According to PBE, Sc2InN3 (I4/mmm) has a calculated Eg (direct) of 0.573 eV.
According to HSE06@PBE, ordered LiTa0.5Nb0.5O3 (R-3) has a calculated Eg (direct) of 4.844 eV.
According to HSE06, Ag6SiWO8 (R3) has a calculated Eg (direct) of 2.127 eV.
At the GW (G0W0@PBE) level, Mg4ZrN4 (P-43m) shows a calculated Eg (direct) of 3.852 eV.